Calculated properties

Crystal; Space group; Theory; Result
Ir3PdSi4; Pm; r2SCAN; "nearest-neighbour bond length d(Ir–Si) 2.39 angstrom; nearest-neighbour bond length d(Pd–Si) 2.43 angstrom"
ordered MnCoGe0.25Si0.75; Pm; r2SCAN; "nearest-neighbour bond length d(Co–Si) 2.24 angstrom; nearest-neighbour bond length d(Co–Ge) 2.29 angstrom; nearest-neighbour bond length d(Mn–Si) 2.55 angstrom"
ordered Rb0.5K0.5S; P-62m; r²SCAN+rVV10; "closest S–S contact distance 2.13 angstrom; nearest-neighbour bond length d(K–S) 3.17 angstrom; nearest-neighbour bond length d(Rb–S) 3.29 angstrom"
C2H6N2O; P212121; r²SCAN+rVV10; "nearest-neighbour bond length d(H–N) 1.01 angstrom; nearest-neighbour bond length d(C–H) 1.09 angstrom; nearest-neighbour bond length d(C–O) 1.26 angstrom"
PdInGa4; I4/mcm; r2SCAN; "closest Ga–Ga contact distance 2.62 angstrom; nearest-neighbour bond length d(Pd–In) 2.65 angstrom"
Ag11SrZn; C2/m; r2SCAN; "nearest-neighbour bond length d(Ag–Zn) 2.64 angstrom; closest Ag–Ag contact distance 2.72 angstrom; nearest-neighbour bond length d(Sr–Ag) 3.38 angstrom"
Ga3Ho; P63/mmc; r2SCAN; "closest Ga–Ga contact distance 2.61 angstrom; nearest-neighbour bond length d(Ho–Ga) 2.95 angstrom"
C5H5BrN2; P21/c; r²SCAN+rVV10; "nearest-neighbour bond length d(H–N) 1.01 angstrom; nearest-neighbour bond length d(C–H) 1.08 angstrom; nearest-neighbour bond length d(C–N) 1.33 angstrom; closest C–C contact distance 1.37 angstrom; nearest-neighbour bond length d(C–Br) 1.90 angstrom"
Sc3HfPd4; R-3m; r2SCAN; "nearest-neighbour bond length d(Hf–Pd) 2.75 angstrom; nearest-neighbour bond length d(Sc–Pd) 2.80 angstrom"
IrRh; R-3m; r2SCAN; nearest-neighbour bond length d(Rh–Ir) 2.70 angstrom
Al3MnSc3Sn2; P-62m; r2SCAN; "nearest-neighbour bond length d(Mn–Al) 2.61 angstrom; nearest-neighbour bond length d(Al–Sn) 2.79 angstrom; nearest-neighbour bond length d(Sc–Mn) 2.80 angstrom"
BrHoI2; C2/m; r²SCAN+rVV10; "nearest-neighbour bond length d(Ho–Br) 2.78 angstrom; nearest-neighbour bond length d(Ho–I) 3.00 angstrom"
Hf3NSi; Cmcm; r2SCAN; "nearest-neighbour bond length d(Hf–N) 2.21 angstrom; nearest-neighbour bond length d(Hf–Si) 2.67 angstrom"
C16H15N3O2; Cc; r²SCAN+rVV10; "nearest-neighbour bond length d(C–H) 1.08 angstrom; closest N–N contact distance 1.30 angstrom; nearest-neighbour bond length d(C–N) 1.36 angstrom; nearest-neighbour bond length d(C–O) 1.36 angstrom; closest C–C contact distance 1.38 angstrom"
Bi2BrO4Tm; P4/mmm; r2SCAN; "nearest-neighbour bond length d(Bi–O) 2.22 angstrom; nearest-neighbour bond length d(Tm–O) 2.35 angstrom; nearest-neighbour bond length d(Bi–Br) 3.47 angstrom"
AgHf3; Pm-3n; r2SCAN; "closest Hf–Hf contact distance 2.74 angstrom; nearest-neighbour bond length d(Hf–Ag) 3.06 angstrom"
MnPd3Pt12; P4/mmm; r2SCAN; "nearest-neighbour bond length d(Mn–Pt) 2.75 angstrom; closest Pt–Pt contact distance 2.75 angstrom; nearest-neighbour bond length d(Pd–Pt) 2.77 angstrom"
Y5BiSb4; R-3m; r²SCAN+rVV10; "nearest-neighbour bond length d(Y–Sb) 3.09 angstrom; nearest-neighbour bond length d(Y–Bi) 3.14 angstrom"
orthorhombic BFe3; Pnma; r2SCAN; nearest-neighbour bond length d(Fe–B) 2.10 angstrom
Pd8InSb2; Cm; r2SCAN; "nearest-neighbour bond length d(Pd–Sb) 2.59 angstrom; nearest-neighbour bond length d(Pd–In) 2.63 angstrom"
In2NpCl4F2; C2/m; r²SCAN+rVV10; "nearest-neighbour bond length d(Np–F) 2.11 angstrom; nearest-neighbour bond length d(In–F) 2.54 angstrom; nearest-neighbour bond length d(Np–Cl) 2.64 angstrom"
Tl3FeO6; Cmc21; r2SCAN; "nearest-neighbour bond length d(Fe–O) 1.84 angstrom; nearest-neighbour bond length d(Tl–O) 2.21 angstrom"
As5Ca8I; I-4; r²SCAN+rVV10; "nearest-neighbour bond length d(Ca–As) 2.89 angstrom; nearest-neighbour bond length d(Ca–I) 3.18 angstrom"
InRhSn3; C2/m; r2SCAN; "nearest-neighbour bond length d(Rh–Sn) 2.68 angstrom; nearest-neighbour bond length d(Rh–In) 2.72 angstrom"
O7Y2Zr2; P21; r2SCAN; "nearest-neighbour bond length d(Zr–O) 1.97 angstrom; nearest-neighbour bond length d(Y–O) 2.21 angstrom"
GeIn4; C2/m; r2SCAN; "nearest-neighbour bond length d(In–Ge) 3.07 angstrom; closest In–In contact distance 3.07 angstrom"
C7H12O2; P21; r²SCAN+rVV10; "nearest-neighbour bond length d(C–H) 1.09 angstrom; nearest-neighbour bond length d(C–O) 1.22 angstrom"
AuSc2Si2; C2/m; r2SCAN; "closest Si–Si contact distance 2.33 angstrom; nearest-neighbour bond length d(Au–Si) 2.47 angstrom; nearest-neighbour bond length d(Sc–Si) 2.77 angstrom"
Mg3CuSi2; Pnma; r2SCAN; "nearest-neighbour bond length d(Cu–Si) 2.32 angstrom; nearest-neighbour bond length d(Mg–Si) 2.65 angstrom; nearest-neighbour bond length d(Mg–Cu) 2.68 angstrom"
Y10RhAl3; P63/mmc; r2SCAN; "nearest-neighbour bond length d(Y–Rh) 2.79 angstrom; nearest-neighbour bond length d(Y–Al) 3.05 angstrom"
BiNiTe; P3m1; r²SCAN+rVV10; "nearest-neighbour bond length d(Ni–Te) 2.53 angstrom; nearest-neighbour bond length d(Bi–Ni) 2.66 angstrom"
Se12Te17; P1; r²SCAN+rVV10; "closest Se–Se contact distance 2.39 angstrom; nearest-neighbour bond length d(Te–Se) 2.47 angstrom; closest Te–Te contact distance 2.73 angstrom"